Calculated properties

Ir thermal ALD (CpIr(C2H4)2/purge/O2/purge) on Ir(100), doses: 10 Pa for 2 s then 100 Pa for 10 s, with 5 s purges by a mean-field microkinetic model on rev-vdW-DF2 (worse than guessing on published processes) (remark: this model missed its lab check; the model has no sink for the precursor's carbon, so any that stays limits growth; etching; that may be false, as this functional puts deposition too far uphill; the outcome rests on a by-product's vapour pressure, which is very unsure; etching may be this functional's error) → net Ir growth per cycle (400 °C) -4.8 atoms/nm²